First-principles data

Q: What does PET-MAD-S 1.6 (machine-learned potential) give for monoclinic WMo₆ in C2/m, monoclinic?
A: The K0 is 182 GPa.

Q: What does DFT-PBEsol give for the (110) surface plane of orthorhombic PtPdAuIn in Pmm2, orthorhombic (7.1 Å thick film) (remark: doubtful: it includes the strain energy of another functional's geometry)?
A: The specific surface energy is 1.17 J m-2.

Q: What does DFT-PBEsol give for the V_Cr[0] defect (site 1 of 2) in C14 HfCr₂ (36-atom supercell)?
A: The N(E) within ~0.4 eV of EF is 0.988 states/eV per atom.

Task: estimate the hybrid DFT (HSE06) result for B4 MgO.
Answer: calculated band-gap energy 5.08 eV
Experimentally, MgO (rock salt, Fm-3m) has a band gap of 7.7 eV.

Q: What does HSE03 give for a free-standing 2D crystal of CdCl2-type CoCl₂ in R3̄m, rhombohedral (2L)?
A: The max. atomic spin moment ms is 2.686 μB.

Task: estimate the DFT (LDA) result for the V_O[0] defect (1-fold site) in rhombohedral Ga₃PO₇ in R3m, rhombohedral (33-atom supercell, referenced to the pure elements).
Answer: energy of formation 5.35 eV

Q: What does hybrid DFT (HSE06) give for Te substituting for I (site 1 of 3) in Cs2Mg2Br3I3 in Pm (11.1% Te)?
A: The calculated maximum bandgap in the neighbourhood of the Fermi energy is 2.483 eV, the calculated gap between the highest occupied and lowest unoccupied levels is 1.492 eV and the max. atomic spin moment ms is 0.420 μB.

Q: What does PET-MAD-S 1.6+D3(BJ) (machine-learned potential) give for monoclinic TaNbAsP in Pc, monoclinic?
A: The ΔEf is -0.92 eV atom⁻¹.

Task: estimate the DFT-PBE result for the Hᵢ[0] defect in tetragonal BaSrNb₂O₆ in P4/mmm, tetragonal (30-atom supercell).
Answer: max. displacement of host atoms 0.562 Å

Q: What does r2SCAN+rVV10 give for Ge substituting for Bi in tetragonal scheelite BiVO4 in I41/a (1 in 4)?
A: The substitutional energy is 1.92 eV.

Q: What does DFT-PBEsol give for the Bi_Ge defect in beta-Ge₃N₄ (1 of 12 replaced) (remark: doubtful)?
A: The total spin magnetic moment of the cell is 0.499 μB and the max. atomic spin moment ms is 0.088 μB.

Task: estimate the PBEsol+D3(BJ) result for the Ge_Sn[0] defect in orthorhombic SnGeO₄ in Pnc2, orthorhombic (24-atom supercell, referenced to the pure elements) (remark: doubtful: it includes the strain energy of another functional's geometry).
Answer: energy of formation 0.36 eV

Task: estimate the DFT (r2SCAN) result for a neutral Ge-on-Si antisite (site 1 of 2) in SnSiGe2 in R3m (32-atom cell, from the pure elements) (remark: doubtful: it includes the strain energy of another functional's geometry).
Answer: energy of formation -0.10 eV

Q: What does MACE-MPA-0 (machine-learned potential) give for monoclinic MnFeS₂O₈ in C2/m, monoclinic?
A: The K0 is 57 GPa.

Q: What does DFT (r2SCAN) give for the (100) surface plane of tetragonal Rb₂CdCl₄ in I4/mmm, tetragonal (5.2 Å thick film)?
A: The electron affinity χ is 2.43 eV.

Task: estimate the PET-OMAD-S (machine-learned potential) result for SnPb3S4 in Pm-3m.
Answer: highest zone-center phonon frequency of the computed cell 120.5 cm⁻¹